{"formula": "melt-quenched amorphous InGaZnO₄ (quench rate 270 K/ps)", "case": "O atom (bonded to 1 In, 1 Ga and 1 Zn; 2.68 Å from the defect) at an O vacancy holding one H (charge -1; as H on metal; the missing O was bonded to 2 In, 1 Ga and 1 Zn; nearest metals In at 1.9 Å, Ga at 1.9 Å, Zn at 2.0 Å, In at 2.7 Å and Ga at 3.6 Å)", "xc": "r²SCAN", "remark": "not checked against measurements; a learned potential made the glass; it may ionize in a larger cell; metals trap two of the electrons, and in HSE06 such forms are almost never as stable as charge +1; without the cell's charged background, about 0.2 eV higher per unit of positive charge; with the core hole its sign may differ", "O 1s XPS binding energy shift (initial-state approximation) referenced to the mean of all O sites in the defect-free film [eV]": -0.25, "O 1s BE shift (initial state only, same atom, defective minus pristine) [eV]": -0.22}